Calculated properties

We ran r²SCAN+D3(BJ) on ordered Sb2Se0.5Te2.5 (space group P1, #1) ((010) biaxial strain, ε = +1%) and found that its longest center-to-vertex distance in the Se coordination polyhedron is 2.865 Å and its lattice strain perpendicular to the (010) planes is -0.685 %.
When Al2GaInSe6 (space group Cm, #8) ((001) biaxial strain, ε = -1.2%) is calculated with DFT (r2SCAN), the longest center-to-vertex distance in the Se coordination polyhedron is 2.636 Å and the lattice strain perpendicular to the (001) planes is 0.349 %.
When parkerite-type Bi2Pd3Se2 ((100) biaxial strain, ε = +1%) is calculated with DFT (PBE), the longest center-to-vertex distance in the Se coordination polyhedron is 2.487 Å and the lattice strain perpendicular to the (100) planes is -1.155 %.
When TiAg2BaSe4 (space group I222, #23) ((001) biaxial strain, ε = -1%) is calculated with DFT (PBEsol), the longest center-to-vertex distance in the Se coordination polyhedron is 2.527 Å and the lattice strain perpendicular to the (001) planes is 1.096 %.
When ordered WS0.25Se1.75 (space group Cm, #8) (uniaxial [100] strain of +1.5%) is calculated with PBE+D3(BJ), the longest center-to-vertex distance in the Se coordination polyhedron is 2.546 Å and the average transverse strain is -0.119 %.
When Zn2CdSeTe2 (space group Cm, #8) ((010) biaxial strain, ε = +2.4%) is calculated with DFT (r2SCAN), the longest center-to-vertex distance in the Se coordination polyhedron is 2.703 Å and the lattice strain perpendicular to the (010) planes is -1.700 %.
We ran DFT (PBEsol) on ordered HgS0.5Se0.5 (space group Cm, #8) ((001) biaxial strain, ε = -1.2%) and found that its longest center-to-vertex distance in the Se coordination polyhedron is 2.656 Å and its lattice strain perpendicular to the (001) planes is 1.514 %.
We ran DFT (PBEsol) on Bi4Pb7Se13 (space group C2/m, #12) (uniaxial [100] strain of -1%) and found that its longest center-to-vertex distance in the Se coordination polyhedron is 3.625 Å and its average transverse strain is 0.352 %.
When Mn2MgSe3 (space group Cmcm, #63) ((001) biaxial strain, ε = +1.5%) is calculated with DFT (PBE), the longest center-to-vertex distance in the Se coordination polyhedron is 2.775 Å and the lattice strain perpendicular to the (001) planes is -0.916 %.
When Al4S3Se3 (space group P2/m) (+1.5% uniaxial strain along [100]) is calculated with PBE+D3(BJ), the longest center-to-vertex distance in the Se coordination polyhedron is 2.730 Å and the average transverse strain is -0.334 %.
When ZrSnSe4 (space group Cmmm) (at 4.5 GPa) is calculated with DFT (r2SCAN), the longest center-to-vertex distance in the Se coordination polyhedron is 2.705 Å and the volume change is -5.971 %.
We ran PBE+D3(BJ) on Mo3WSe8 (space group Pmm2) (-1.5% biaxial strain in the (010) plane) and found that its longest center-to-vertex distance in the Se coordination polyhedron is 2.524 Å and its lattice strain perpendicular to the (010) planes is 0.614 %.
When Mg5PbS3Se3 (space group Cm, #8) (P = 2 GPa) is calculated with DFT (r2SCAN), the longest center-to-vertex distance in the Se coordination polyhedron is 2.851 Å and the volume change is -3.759 %.
We ran PBE+D3(BJ) on MoW2NbSe8 (space group Pmm2, #25) (uniaxial [001] strain of -3%) and found that its longest center-to-vertex distance in the Se coordination polyhedron is 2.567 Å and its average transverse strain is 0.579 %.
We ran DFT (PBEsol) on Sn2Pb6Se3Te5 (space group Amm2, #38) ((001) biaxial strain, ε = -0.5%) and found that its longest center-to-vertex distance in the Se coordination polyhedron is 3.128 Å and its lattice strain perpendicular to the (001) planes is 0.057 %.
When GeSSe (space group Cc, #9) (uniaxial [001] strain of -2%) is calculated with DFT (PBE), the longest center-to-vertex distance in the Se coordination polyhedron is 2.397 Å and the average transverse strain is 0.657 %.
We ran PBE+D3(BJ) on GaAlIn4Se3S3 (space group Cm, #8) ((001) biaxial strain, ε = +1%) and found that its longest center-to-vertex distance in the Se coordination polyhedron is 2.688 Å and its lattice strain perpendicular to the (001) planes is -2.216 %.
We ran PBE+D3(BJ) on monoclinic InSe (space group C2/m, #12) (uniaxial [010] strain of +0.75%) and found that its longest center-to-vertex distance in the Se coordination polyhedron is 2.729 Å and its average transverse strain is -0.308 %.
When MoTaSe4 (space group P2/m, #10) (P = 0.5 GPa) is calculated with rev-vdW-DF2, the longest center-to-vertex distance in the Se coordination polyhedron is 2.591 Å and the volume change is -1.220 %.
We ran DFT (PBEsol) on Pb2SnSSe2 (space group Immm) (-0.75% uniaxial strain along [100]) and found that its longest center-to-vertex distance in the Se coordination polyhedron is 3.062 Å and its average transverse strain is 0.245 %.
When MoW2S3Se3 (space group Cm, #8) ((001) biaxial strain, ε = -1.6%) is calculated with PBE+D3(BJ), the longest center-to-vertex distance in the Se coordination polyhedron is 2.538 Å and the lattice strain perpendicular to the (001) planes is 0.444 %.
When SiSe2 (space group Ibam, #72) (uniaxial [001] strain of -3.6%) is calculated with PBE+D3(BJ), the longest center-to-vertex distance in the Se coordination polyhedron is 2.289 Å and the average transverse strain is 0.513 %.
We ran PBE+D3(BJ) on Sb4Se3SI4 (space group Pm) (-2% uniaxial strain along [100]) and found that its longest center-to-vertex distance in the Se coordination polyhedron is 2.798 Å and its average transverse strain is 0.548 %.
When Mo4S4SeTe3 (space group Pm, #6) ((001) biaxial strain, ε = -0.5%) is calculated with r²SCAN+D3(BJ), the longest center-to-vertex distance in the Se coordination polyhedron is 2.542 Å and the lattice strain perpendicular to the (001) planes is 0.232 %.